First-principles data

formula & space group & system & theory & remark & result \\
\hline
LiPd2Sb & Fm-3m & - & PW91 & - & DOS within ~0.2 eV of EF 0.419 states/eV per atom; average electron speed at the Fermi level 7.748 10⁵ m/s \\
NaCl-type ScSb & - & - & PBE & - & DOS within ~0.2 eV of EF 0.184 states/eV per atom; average electron speed at the Fermi level 6.529 10⁵ m/s; directionally averaged bare plasma frequency 2.842 eV; mean ρ0 × λ over crystal directions 41.22 10⁻¹⁶ Ω m² \\
tetragonal CoCu2Al intermetallic & P4mm & - & r2SCAN & - & DOS within ~0.2 eV of EF 0.485 states/eV per atom; average electron speed at the Fermi level 4.513 10⁵ m/s; spin polarization ratio near the Fermi energy -25.13 %; maximum local spin moment 0.971 μB \\
PdNiGe2 & Pmn21 & +2.4% biaxial strain in the (001) plane & PBE & - & DOS within ~0.2 eV of EF 0.301 states/eV per atom; strain energy 8.803 meV atom⁻¹; average in-plane normal stress (+ tensile, − compressive) 3.666 GPa \\
Eu2CdZn & P4/mmm & at 3 GPa & r2SCAN & doubtful & DOS within ~0.2 eV of EF 1.191 states/eV per atom; spin polarization ratio near the Fermi energy 59.68 % \\
monoclinic Ti2SiGe & C2/m & - & revTPSS & - & DOS within ~0.2 eV of EF 0.566 states/eV per atom; average electron speed at the Fermi level 3.883 10⁵ m/s \\
TaHfS3Te & P3m1 & at 0.5 GPa & PBE+D3(BJ) & - & DOS within ~0.2 eV of EF 0.490 states/eV per atom \\
trigonal InAl2BSb4 & P3m1 & - & WC & - & DOS within ~0.2 eV of EF 0.083 states/eV per atom \\
TaMoSSe3 & P3m1 & +1% biaxial strain in the (0001) plane & PBE+D3(BJ) & - & DOS within ~0.2 eV of EF 0.444 states/eV per atom; strain energy 2.594 meV atom⁻¹; average in-plane normal stress (+ tensile, − compressive) 2.193 GPa \\
orthorhombic molybdenum tungsten niobium carbide (MoW2NbC4) & Pmm2 & - & WC & - & DOS within ~0.2 eV of EF 0.365 states/eV per atom \\
molybdenum rhenium selenide (MoReSe4) & - & ultrathin sheet & rSCAN & - & DOS within ~0.2 eV of EF 0.410 states/eV per atom \\
trigonal GaAlNAs & P3m1 & on the lattice of GaAlNP & PBEsol & - & DOS within ~0.2 eV of EF 0.101 states/eV per atom \\